First-principles data

Task: estimate the LDA result for a (0001) film of Co (about 12 Å thick).
Answer: electronic DOS in a window of about ±0.2 eV centered on the Fermi energy 0.930 states/eV per atom, spin polarisation near the Fermi level -63.12 % and largest on-site spin moment 1.712 μ_B

Task: estimate the PBEsol result for a (1 1 0)-oriented TiRuNiAl surface (P4mm) (d_slab = 8.6 Å).
Answer: electronic DOS in a window of about ±0.2 eV centered on the Fermi energy 0.484 states/eV per atom

Q: What does r2SCAN give for Sn at the Sb position (SnSb) in CuPt-ordered InAs0.5Sb0.5 (R3m) (1 of 7 replaced)?
A: The substitution energy E_sub is 1.00 eV.

Q: What does PBEsol give for As substituting for S (site 4 of 4) in SrB4S7 (Pmn21) (7.14% As)?
A: The lattice parameter a is 13.16 Å, the length of lattice vector b is 5.482 Å, the c is 5.260 Å, the mean distance between the dopant and its 2 nearest neighbours is 2.086 Å and the relative change in volume per atom is 1.174 %.

Q: What does PBE give for a (0001)-oriented corundum-type indium oxide surface (d_slab = 4.9 Å)?
A: The IP is 5.64 eV.
Measurements on In2O3 (Ia-3) find an ionisation energy of 8.15 eV.

Task: estimate the SevenNet-l3i5 (machine-learned potential) result for a neutral Al antisite on the Co site (AlCo) in cobalt aluminide (R-3m) (32-atom simulation cell, Co-rich chemical potentials).
Answer: energy of formation 0.91 eV

Q: What does PBE give for TaWMo (Fmm2)?
A: The formation energy is -0.08 eV per atom.

Task: estimate the PBEsol result for the (11-20) surface of Zn3S2Se (P3m1) (5.8 Å film).
Answer: IP 5.88 eV

Task: estimate the PBE result for a neutral Sb antisite on the As site (SbAs) in In3Sb2As (P21) (supercell of 24 atoms).
Answer: mean radial displacement of the defect's first coordination shell (positive outward) 0.126 Å and maximum displacement of a host atom from its unrelaxed position 0.133 Å

Q: What does PBEsol give for a (11-20)-oriented FeCo2 surface (P-6m2) (d_slab = 4.9 Å)?
A: The net spin moment is 2.07 μ_B/atom.

Q: What does PBE give for a neutral Co self-interstitial (Co_i) in CoCuSi4 (R-3m) (pure-element reservoirs, 24-atom supercell)?
A: The energy of formation is -0.51 eV.

Q: What does PBE give for a (10-10)-oriented Li5Mg surface (P-62m) (d_slab = 13.7 Å)?
A: The electronic DOS in a window of about ±0.2 eV centered on the Fermi energy is 0.548 states/eV per atom.

Q: What does MACE-MPA-0 (machine-learned potential) give for CdSnP2 (R3m) (remark: without LO-TO splitting)?
A: The highest phonon wavenumber at q = 0 (without LO–TO splitting) is 313 1/cm.

Task: estimate the PBEsol result for FeNiB2 (Pmn21).
Answer: atomic volume 7.7 Å^3/atom

Task: estimate the PBEsol result for 1T-tantalum disulfide (P-3m1).
Answer: electronic DOS in a window of about ±0.2 eV centered on the Fermi energy 0.471 states/eV per atom and mean carrier speed at the Fermi energy 5.548 10⁵ m/s

Q: What does PBE give for a (11-20)-oriented Ru2Ni surface (P-3m1) (d_slab = 5.3 Å) (remark: doubtful: it includes the strain energy of another functional's geometry)?
A: The surface formation energy is 2.57 J/m2.

Q: What does PBEsol give for Au2Cu2InSn3 (P3m1)?
A: The ρ_calc is 10.23 g/cc, the average nearest-neighbor distance is 2.661 Å, the lattice parameter a is 4.210 Å, the c is 10.49 Å, the mean bond length at the Sn site for 6-fold coordination is 2.765 Å and the mean bond length at the In site for 6-fold coordination is 2.761 Å.

Task: estimate the PET-OMat-S (machine-learned potential) result for Ba2ZrMnO6 (P4/mmm) (remark: not the ground state).
Answer: compression modulus 136 GPa

Task: estimate the WC result for a (1 0 0)-oriented BaSn surface (Cmcm) (d_slab = 10.7 Å).
Answer: electronic DOS in a window of about ±0.2 eV centered on the Fermi energy 0.952 states/eV per atom

Task: estimate the PET-MAD-S 1.6 (machine-learned potential) result for beta-BaZn2P2.
Answer: formation energy -0.85 eV per atom

Q: What does PBEsol give for the (110) surface of LiBi (P4/mmm) (9.4 Å film)?
A: The workfunction is 3.78 eV.

Task: estimate the r2SCAN+D3(BJ) result for a 2D sheet of ordered InSe0.5S0.5 (P63mc) (1-layer slab).
Answer: average nearest-neighbor distance 2.583 Å, separation of the outermost nuclei along the surface normal 5.233 Å and lattice parameter a 3.940 Å

Q: What does PBE give for the (010) surface of La2ScInO6 (P21/c) (11.5 Å film)?
A: The average nearest-neighbor distance is 2.161 Å, the z_max − z_min of the slab's atomic positions is 10.36 Å and the shortest nearest-neighbor distance is 2.002 Å.

Q: What does rVV10 give for a 2D sheet of TaWMoS6 (Cm) (1-layer slab)?
A: The formation energy is -0.91 eV per atom.